Calculated properties

Crystal  Method  C-H distance in the transition state (breaking bond) [Å]  Magnitude of the transition state's imaginary frequency (rigid slab) [cm-1]  Net Bader charge on the adsorbate in the transition state [e]  Zero-point correction to the forward barrier [eV]
elementary step cyclo[C(CHCH3)CHCHCHCH]* → cyclo[C(CHCH2)CHCHCHCH]* + H* on the Ru(0001) surface  rev-vdW-DF2  1.38  489  -0.46  -0.13